Q: What does r2SCAN+rVV10 with HSE06 band edges give for I-42d CdSnAs2(110) on F-43m AlSb(110) (remark: not checked against measurements)?
A: The barrier height for holes going from CdSnAs2 to AlSb is -0.06 eV and the barrier height for electrons going from AlSb to CdSnAs2 is -1.42 eV.

Q: What does r2SCAN meta-GGA give for ReSi on Si(001), with segregated Ti?
A: The energy per unit interface area is 1.00 J/m2.